DFT results

* alpha-quartz SiO2 [P3221], Ir on Si's site, charge +2, spin 1/2, about C2 symmetry, nucleus: Ir with 4 O at 1.77 to 1.80 Å, part of the defect and with the most spin: PBEsol on HSE06 geometries (remark: transition-metal guests' couplings missed their lab check; much of the isotropic part may be the PAW potential's error; the PAW potential made test molecules' isotropic parts too large; the orbital term is left out, and may be large; the isotropic part lacks core polarization) isotropic ¹⁹³Ir hyperfine coupling a -64.3 MHz
* layer of adsorbed OH on the Si-terminated IrSi(011) slab (axes labelled so that b < a < c), A = 1.57 nm²: rev-vdW-DF2 (remark: not checked against measurements; may be far too high, as forms that rebuild the surface were set aside) E_f per adsorbate at 6.4 nm⁻² (average, referenced to H2O(g) and H2(g)) -1.08 eV